We ran MS2 on orthorhombic RuB2 (+0.75% shear strain between [001] and [100]) and found that its density of states within about 0.2 eV of the Fermi energy is 0.184 states/eV per atom.
We ran DFT (PBEsol) on magnesium lanthanum niobium oxide (Mg2LaNbO6) in R3, #146 and found that its average volume per atom is 12 A^3/atom.
When osmium ruthenium phosphide (OsRuP4) in P2/m, #10 (on the lattice of OsRuAs4) is calculated with DFT-LDA, the calculated band gap is 0.5 eV.
We ran Stillinger-Weber (force field) on ordered Zn0.75Cd0.25S0.5Se0.5 in Cm, #8 and found that its average volume per atom is 23 A^3/atom.
When intermetallic HfTaWMo in Cmm2, #35 is calculated with r2SCAN meta-GGA, the density is 15.22 g/cm^3, the mean distance to the closest neighbouring atom is 2.747 angstrom, the lattice parameter a is 3.270 angstrom, the length of lattice vector b is 4.730 angstrom, the cell length c is 9.021 angstrom and the average Hf-site bond length (14 nearest neighbors) is 3.051 angstrom.
When Bi2Se3 (R-3m) is measured, the formation enthalpy is -140.2 kJ/mol, or -0.2906 eV/atom (298 K). When bismuth selenide (Bi2Se3) in P2_1/m, #11 is calculated with vdW-DF3-opt1 (remark: doubtful: it includes the strain energy of another functional's geometry), the E_form is -0.4 eV per atom.
We ran DFT (PBEsol) on silver niobium selenide (AgNbSe3) in Cmcm, #63 and found that its incompressibility is 80 GPa.
We ran r2SCAN meta-GGA on ordered CdSn0.5Si0.5N2 in I-4, #82 and found that its Debye temperature from elastic wave velocities is 451.1 K.